Compound & Symmetry & Case & Theory & Remark & Result \\
\hline
HfZrCSb & P63mc & neutral C interstitial, 32-atom cell & v2-sregTM & - & density of states within about 0.4 eV of the Fermi level 0.435 states/eV per atom \\
La2Ni2Zn & Immm, #71 & - & PBEsol & - & density of states within about 0.4 eV of the Fermi level 0.799 states/eV per atom \\
Sc4PdGa3 & Pmm2 & neutral Pd vacancy, 32-atom cell & HSE03 & - & density of states within about 0.4 eV of the Fermi level 0.637 states/eV per atom \\
NbVAl2 & P4/mmm, #123 & Cr on the vanadium site, 25% Cr & HSE06 & doubtful & density of states within about 0.4 eV of the Fermi level 0.304 states/eV per atom; spin polarisation near the Fermi level 12.52 %; net spin moment of the cell 1.405 μB; largest spin moment on one atom 3.523 μB \\
TaNb2CN2 & P3m1, #156 & - & PBEsol & - & density of states within about 0.4 eV of the Fermi level 0.315 states/eV per atom \\
Ti3AlC & R-3m & Cl substituting for C, 1 in 7 & HSE06 & - & density of states within about 0.4 eV of the Fermi level 0.535 states/eV per atom \\
SrNiSi2 & R3m, #160 & - & r2SCAN & - & density of states within about 0.4 eV of the Fermi level 0.319 states/eV per atom \\
PrPd3S4 & Pm-3n, #223 & - & r2SCAN & - & density of states within about 0.4 eV of the Fermi level 0.686 states/eV per atom; spin polarisation near the Fermi level 64.43 %; largest spin moment on one atom 2.005 μB \\
Y2ZnAl & Fm-3m, #225 & neutral Y vacancy, 32-atom cell & PBEsol & - & density of states within about 0.4 eV of the Fermi level 0.718 states/eV per atom \\
HfTa2MoC4 & I-4m2 & neutral Hf vacancy, 32-atom cell & r2SCAN & - & density of states within about 0.4 eV of the Fermi level 0.239 states/eV per atom \\
Pd5BiSe & P4/mmm, #123 & - & HSE06 & - & density of states within about 0.4 eV of the Fermi level 0.454 states/eV per atom \\
bcc Hf & - & - & HISS & - & density of states within about 0.4 eV of the Fermi level 1.565 states/eV per atom \\
Mg3YNi8 & R3m & - & MGGAC & - & density of states within about 0.4 eV of the Fermi level 0.845 states/eV per atom \\
ThCr2Si2-type GdIr2Si2 & - & Ga on the Si site, 1 in 10 & HSE06 & not the ground state & density of states within about 0.4 eV of the Fermi level 0.236 states/eV per atom; spin polarisation near the Fermi level 4.45 %; net spin moment of the cell 35.48 μB; largest spin moment on one atom 7.091 μB \\
NpCo2 & Fd-3m, #227 & Ni on the Co site, 1 in 16 & PBEsol & - & density of states within about 0.4 eV of the Fermi level 2.059 states/eV per atom; spin polarisation near the Fermi level 49.41 %; net spin moment of the cell 16.8 μB; largest spin moment on one atom 2.417 μB \\
Zr4NbCN4 & R3m, #160 & neutral N vacancy (site 2 of 4), 30-atom cell & r2SCAN & - & density of states within about 0.4 eV of the Fermi level 0.349 states/eV per atom \\
ordered Ba0.75Sr0.25RhCoSn2 & I4mm, #107 & - & HSE06 & - & density of states within about 0.4 eV of the Fermi level 0.544 states/eV per atom; energy of mixing from BaRhCoSn2 and SrRhCoSn2 in the P4/nmm structure 1.255 meV/atom \\
SrPt3Al2 & P6/mmm, #191 & In on the Al site, 1 in 12 & r2SCAN & - & density of states within about 0.4 eV of the Fermi level 0.284 states/eV per atom \\
Zr6Fe7 & R-3m & - & r2SCAN & - & density of states within about 0.4 eV of the Fermi level 0.758 states/eV per atom; spin polarisation near the Fermi level -13.67 %; largest spin moment on one atom 2.319 μB \\
SrAu8Ag3 & Cm, #8 & - & optPBE-vdW & - & density of states within about 0.4 eV of the Fermi level 0.247 states/eV per atom \\
Nb5WC3 & P3m1, #156 & Cr on the W site, 1 in 4 & BEEF-vdW & - & density of states within about 0.4 eV of the Fermi level 0.473 states/eV per atom \\
Ta4W5 & I4/mmm, #139 & Nb on the W site (next to 8 W), 1 in 15 & vdW-DF3-opt2 & - & density of states within about 0.4 eV of the Fermi level 0.722 states/eV per atom \\
MoNi2Si3 & Pmc2_1, #26 & neutral Ni vacancy (next to 3 Mo, 2 Ni and 5 Si), 24-atom cell & vdW-DF-cx & - & density of states within about 0.4 eV of the Fermi level 0.308 states/eV per atom \\
CaYSn2 & P4/mmm, #123 & La on the Y site, 10% La & BLYP & - & density of states within about 0.4 eV of the Fermi level 0.655 states/eV per atom \\